First-principles data

## monoclinic Zn3Hg3Se3STe2 (Cm, No. 8)
DFT (r2SCAN) results
calculated band gap: 0.3 eV

## RbNbOBr4 (C2), K substituting for Rb, 1 in 4
MACE-MPA-0+D3(BJ) (machine-learned potential) results
substitution energy: 0.0 eV

## rhombohedral AlCu5AgPt(11-20) (R3m, No. 160), 6.2 Å thick film
hybrid DFT (HSE06) results
remark: doubtful
density of states within about 0.2 eV of the Fermi level: 0.279 states/eV per atom

## tetragonal HfMgSb(001) (P4/nmm, No. 129), 22.0 Å thick film
r2SCAN+SOC results
calculated band gap: 0.0 eV

## M-type TaGdO4 (C2/c, No. 15), Zr_Gd, substituted fraction x = 1/4
SevenNet-l3i5 (machine-learned potential) results
substitution energy: 2.1 eV

## Na3Sr3Sb2Bi (P-62m), (10-10) surface, 7.1 Å film
MS1 results
ionization potential: 2.9 eV

## orthorhombic MoI3 (Pmmn, No. 59), neutral Mo_i, 32-atom host supercell
r2SCAN+rVV10 results
net spin moment of the cell: 0.000 μB
largest spin moment on one atom: 2.287 μB

## monoclinic Al3In2P5(100) (C2, No. 5), 17.8 Å thick film
DFT (PBEsol) results
calculated smallest direct gap: 1.293 eV

## monoclinic Sn2Cd2As3Sb (C2, No. 5)
hybrid DFT (HSE06) results
calculated gap between filled and empty levels: 0.132 eV

## rhombohedral PtSn3S7Te (R3m, No. 160), Bi_Sn, substituted fraction x = 1/6
hybrid DFT (HSE06) results
remark: doubtful: it includes the strain energy of another functional's geometry
substitution energy: 1.3 eV

## CdHg$_{2}$Zn$_{3}$S$_{6}$ (P3m1, #156), B atom occupying a Zn lattice site (site 2 of 3), substitution level 1/9
optB88-vdW results
remark: doubtful: it includes the strain energy of another functional's geometry
substitution energy: 2.8 eV

## tetragonal Hf3S (I-4, No. 82)
hybrid DFT (HSE06) results
formation energy: -0.7 eV/atom

## orthorhombic Ga5As3Se3 (Pmm2, No. 25), Ge_As (site 1 of 2), substituted fraction x = 1/12
DD-RSH-CAM results
remark: doubtful
net spin moment of the cell: 0.000 μB
largest spin moment on one atom: 0.000 μB

## monoclinic B5As3Sb2 (C2, No. 5)
DFT (PBEsol) results
longitudinal speed of sound in a polycrystal: 6.863 km/s
transverse speed of sound in a polycrystal: 4.364 km/s
elastic Debye temperature: 577.4 K

## monoclinic GaInSe3 (P21/m, No. 11), Mg_In, substituted fraction x = 1/8
optPBE-vdW results
substitution energy: -0.8 eV

## monoclinic Al3Ag2La2 (C2/m, No. 12), Si_Al (5-fold site), substituted fraction x = 1/12
SG4 results
density of states within about 0.4 eV of the Fermi level: 0.623 states/eV per atom

## rhombohedral Bi2SrLi4 (R-3m, No. 166)
hybrid DFT (HSE06) results
calculated smallest direct gap: 1.276 eV
hole mass (harmonic mean over directions): 0.207 m_e

## Ga5Al3N7P (Cm), In substituting for Al (site 2 of 3), 1 in 6
hybrid DFT (HSE06) results
calculated widest gap near the Fermi level: 0.793 eV
calculated gap between filled and empty levels: 0.793 eV

## trigonal Mg6SeS2Te3 (P31m, No. 157)
PET-MAD-S 1.6 (machine-learned potential) results
bulk modulus: 43 GPa

## tetragonal Cr2C (I4/mcm, No. 140)
MN12-SX results
calculated band gap: 0.0 eV

## Sr4Au2N (I4/mmm)
hybrid DFT (HSE06) results
density of states within about 0.2 eV of the Fermi level: 0.369 states/eV per atom

## TaAu, (101) film, about 8 Å thick ({221} on the underlying cubic axes), with Cu for the outermost Au
WC results
work function: 4.2 eV

## Al3P2As (P-4m2), Pb substituting for Al (site 4 of 4), 1 in 24
HISS results
calculated widest gap near the Fermi level: 1.319 eV
calculated gap between filled and empty levels: 0.000 eV

## monoclinic ZrSc3O6 (P21/m, No. 11)
DFT (r2SCAN) results
formation energy: -3.7 eV/atom